Simulation summary

amorphous Ga-Zn oxide (Ga:Zn = 5:1), Ga atom (neighbours O at 1.82, 1.83, 1.87 and 1.87 Å; nearest metal Ga at 3.05 Å; 4.28 Å from the defect) at an O vacancy holding one H (charge 0; as H on metal; the missing O was bonded to 3 Ga; nearest metals Ga at 1.7 Å, Ga at 2.2 Å, Ga at 2.3 Å, Zn at 3.2 Å and Ga at 3.5 Å) | HSE06 on r2SCAN geometries (remark: not checked against measurements; a learned potential made the glass; this method's Ga and In couplings were 30 to 70% too small in two measured radicals; the isotropic part lacks core polarization; this form is never the stable one in HSE06) | ⁶⁹Ga isotropic HFC constant: 77.9 MHz | smallest-magnitude ⁶⁹Ga A-tensor principal value: 75.3 MHz | ⁶⁹Ga hyperfine coupling Ayy (intermediate-magnitude principal value): 75.3 MHz | largest-magnitude ⁶⁹Ga A-tensor principal component: 83.2 MHz
amorphous Ga-Zn oxide (Ga:Zn = 1:1), Ga atom (neighbours O at 1.82, 1.83 and 1.88 Å; nearest metal Zn at 2.63 Å; 2.72 Å from the defect) with the most spin in its sphere at an O vacancy holding one H (charge 0; as H on metal; the missing O was bonded to 1 Ga and 2 Zn; nearest metals Zn at 1.5 Å, Zn at 2.1 Å, Ga at 2.7 Å, Ga at 3.0 Å and Ga at 3.4 Å) | DFT (r2SCAN) (remark: not checked against measurements; a learned potential made the glass; this method's Ga and In couplings were 30 to 70% too small in two measured radicals; the isotropic part lacks core polarization; this form is never the stable one in HSE06) | ⁶⁹Ga isotropic HFC constant: 1659 MHz | smallest-magnitude ⁶⁹Ga A-tensor principal value: 1588 MHz | ⁶⁹Ga hyperfine coupling Ayy (intermediate-magnitude principal value): 1591 MHz | largest-magnitude ⁶⁹Ga A-tensor principal component: 1798 MHz
a-In–Ga–Zn–O with cation ratio In:Ga:Zn = 1:3:6, metal with the most spin at an O vacancy holding one H (charge 0; with one electron trapped on metals) | HSE06 on r2SCAN geometries (remark: not checked against measurements; a learned potential made the glass; this method's Ga and In couplings were 30 to 70% too small in two measured radicals; the isotropic part lacks core polarization; such forms are almost never the stable ones; some sites may ionize in a larger cell) | isotropic ⁶⁹Ga hyperfine coupling (mean over 9 sites where that is Ga): 1858 MHz | isotropic ⁶⁹Ga hyperfine coupling (lowest of 9 sites where that is Ga): 1046 MHz | isotropic ⁶⁹Ga hyperfine coupling (highest of 9 sites where that is Ga): 2693 MHz | scatter (1σ) of the isotropic ⁶⁹Ga hyperfine coupling (over 9 sites where that is Ga): 692 MHz
Ga2O3 (amorphous), Ga atom (neighbours O at 1.82, 1.86, 1.86 and 1.87 Å; nearest metal Ga at 3.11 Å; 4.95 Å from the defect) at an O vacancy holding one H (charge 0; as H on metal; the missing O was bonded to 3 Ga; nearest metals Ga at 1.1 Å, Ga at 1.8 Å, Ga at 3.0 Å, Ga at 3.5 Å and Ga at 3.7 Å) | HSE06 on r2SCAN geometries (remark: not checked against measurements; a learned potential made the glass; this method's Ga and In couplings were 30 to 70% too small in two measured radicals; the isotropic part lacks core polarization; this form is never the stable one in HSE06) | ⁶⁹Ga isotropic HFC constant: 11.5 MHz | smallest-magnitude ⁶⁹Ga A-tensor principal value: 10.9 MHz | ⁶⁹Ga hyperfine coupling Ayy (intermediate-magnitude principal value): 11.0 MHz | largest-magnitude ⁶⁹Ga A-tensor principal component: 12.6 MHz